Formula, Case, Method, Remark, Result
"amorphous Si3N4 film surface with NH2 and NH site densities of 4.3 and 4.3 nm⁻², respectively", "reaction [C6H5S]* + Mo(CO)6 → [C6H5S]Mo(CO)5* + CO at a full inhibitor layer of benzenethiol (bound by PhSH + NH2* → C6H5S* + NH3; 3.4 per nm²), less one molecule per cell,, slab cell with a surface area of 1.16 nm²", rev-vdW-DF2//r2SCAN+rVV10, not checked against measurements; its edge-sharing tetrahedra may be unusually reactive; one patch of a glass that a learned potential made; the slab has a lower form, "ΔE, separated reactants → adsorbed products 1.49 eV; energy of the separated products relative to the separated reactants 1.50 eV"
bare W(110), "reaction HfCl4 → HfCl3* + Cl* at a full inhibitor layer of N,N-dimethylaniline (bound by PhNMe2 → C8H10N* + ½ H2; 2.0 per nm²), less one molecule per cell,, 1.48 nm² cell", rev-vdW-DF2//r2SCAN+rVV10, not checked against measurements, "ΔE, separated reactants → adsorbed products -2.91 eV"
COOH* dissociation to CO2* + H* on O/Mo(110) with 10.7 O atoms/nm², lateral cell area: 1.12 nm², RPBE//rev-vdW-DF2, not checked against measurements; the layer rearranges into a lower form than its reference; the layer has a lower arrangement that the search missed, ΔE of reaction with adsorbates at infinite separation 0.49 eV
CH2NH* → CHNH* + H* on Al/Co-terminated CoAl(110), -, r2SCAN+rVV10//rev-vdW-DF2, not checked against measurements; the slab's lower magnetic state isn't used, ΔE of reaction with adsorbates at infinite separation -0.50 eV